DFT results

r2SCAN gives the (10-14) surface of Hf2Co17 (space group R-3m) a surface formation energy of 2.47 J/m2. r2SCAN gives the (014) surface plane of YTaN2 (space group Pnma, No. 62) a surface formation energy of 2.01 J/m2. r2SCAN predicts that the (102) surface of tetragonal Ru2Si3 (space group P-4c2) (remark: may be polar) has a surface formation energy of 1.83 J/m2. r2SCAN predicts that the (100) surface plane of Sc6Ni2In (space group Immm, No. 71) (no spin) has a surface formation energy of 1.39 J/m2.